Simulation summary

[r²SCAN+D3(BJ)] ordered ScSbSe1.5Te1.5 in Cm, #8, isolated sheet, 2L (remark: doubtful): E_vac − E_VBM = 4.13 eV
[DFT (LDA)] Mg2BaAs2 in I4/mmm, #139, (100) slab, 8.6 Å thin film: E_vac − E_VBM = 4.12 eV
[r²SCAN+rVV10] ordered CdS0.4Se0.6 in C2, #5, (100) slab, 4.7 Å thin film: E_vac − E_VBM = 6.21 eV
[hybrid DFT (HSE06)] Pd2CrO6, neutral Cr-on-Pd antisite in a sheet, 27-atom simulation cell (remark: doubtful): E_vac − E_VBM = 9.03 eV
[hybrid DFT (HSE06)] ordered Mg0.5Zn0.5Sn2O3, isolated sheet (remark: doubtful): E_vac − E_VBM = 5.59 eV
[DFT (r2SCAN)] Ag2GeTe3 in Cmc21, #36, (110) slab, 6.6 Å thin film: E_vac − E_VBM = 5.36 eV
[HISS] lead sesquioxide (Pb2O3), thin (001)-oriented layer, approximately 9 Å thick, with Si on the outermost Pb sites: E_vac − E_VBM = 6.27 eV
[HSE12] ordered In0.5Ga0.5N in Pmc21, #26, (010) slab, 11.6 Å thin film: E_vac − E_VBM = 5.49 eV
[DFT (PBEsol)] YLuS3 in Cmcm, (110) surface, 10.7 Å film: E_vac − E_VBM = 5.27 eV
[DFT (PBEsol)] NaSO4 in P-1, #2, (001) slab, 5.8 Å thin film: E_vac − E_VBM = 7.18 eV
[r²SCAN+rVV10+SOC] Al4GaN2As3 in R3m, #160, (11-20) slab, 7.3 Å thin film (remark: doubtful: the cells may differ in a second way, such as a distortion that only some of them made, so their differences needn't come from the stated change): E_vac − E_VBM = 5.28 eV
[HISS] CsTlZn2Sb2 in P-3m1, (11-20) surface, 6.8 Å film: E_vac − E_VBM = 3.89 eV
[HSE12] In2TeS, sheet (remark: doubtful): E_vac − E_VBM = 6.32 eV
[HISS] ordered MoS0.5SeTe0.5 in Cm, #8, isolated sheet, 2L (remark: doubtful): E_vac − E_VBM = 5.89 eV
[DFT (PBEsol)] AuCa2N in Cmcm, #63, (110) slab, 6.8 Å thin film: E_vac − E_VBM = 2.57 eV
[HSEsol] BiAlCa2O6 in P21/c, #14, (010) slab, 11.1 Å thin film: E_vac − E_VBM = 6.90 eV
[r²SCAN+rVV10] gamma-indium monoselenide, isolated sheet, 2L: E_vac − E_VBM = 5.92 eV
[DFT (PBEsol)] Na3Ba3As2Bi in P-62m, #189, (10-10) slab, 7.1 Å thin film: E_vac − E_VBM = 2.30 eV
[hybrid DFT (HSE06)] PtNi2F8, thin (001)-oriented layer, thickness ≈ 8 Å, indices referred to the ordered cell, Cl substituted for the outermost F: E_vac − E_VBM = 8.42 eV
[mBEEF] TiSnPt2Se8 in Cm, sheet, 3 layers (remark: doubtful: the reference from which the result counts may be unsound): E_vac − E_VBM = 5.75 eV
[DFT (r2SCAN)] diamond (carbon), (111) slab, hydrogen-terminated film, 10.3 Å thick: E_vac − E_VBM = 3.60 eV
[HSEsol] wurtz-stannite CdLi2GeS4, (010) slab, 13.6 Å thin film: E_vac − E_VBM = 6.77 eV
[hybrid DFT (HSE06)] Sr2SbBr in I41/amd, #141, (101) slab, 5.8 Å thin film: E_vac − E_VBM = 3.39 eV
[DFT (LDA)] baddeleyite-type hafnium oxide, (100) slab, 15.1 Å thin film: E_vac − E_VBM = 7.58 eV
[DFT (PBEsol)] SnPbS2 in Pmmn, #59, (100) slab, 4.1 Å thin film: E_vac − E_VBM = 4.80 eV
[HISS] TaCa3N3 in Cmcm, #63, (001) slab, 10.2 Å thin film: E_vac − E_VBM = 3.43 eV
[DFT (PBEsol)] Zn2BeSe2Te in P3m1, #156, (11-20) slab, 6.0 Å thin film: E_vac − E_VBM = 5.62 eV
[DFT (PBEsol)] MgCa2PAs in Cmc21, #36, (110) slab, 12.2 Å thin film: E_vac − E_VBM = 3.17 eV
[DFT (LDA)] MnMg2I6 in P-31m, #162, isolated sheet, 2L: E_vac − E_VBM = 6.17 eV
[DFT (LDA)] Li2HfCl6 in R-3, sheet, 1 layer: E_vac − E_VBM = 8.53 eV
[HSE06+D3(BJ)] PtVSe3Te in Pm, #6, isolated sheet, 1 ML (remark: doubtful): E_vac − E_VBM = 5.39 eV
[HSE06+D3(BJ)] AsP in C2/m, sheet, 3 layers: E_vac − E_VBM = 5.18 eV